Task: estimate the r2SCAN result for Ba2CaSrNb2O9 [P-3m1] (remark: doubtful: the cell and its end members may not have kept one structure).
Answer: enthalpy of mixing ΔH_mix from the P-3m1 end members Ba3SrNb2O9 and Ca3SrNb2O9 22.39 meV per atom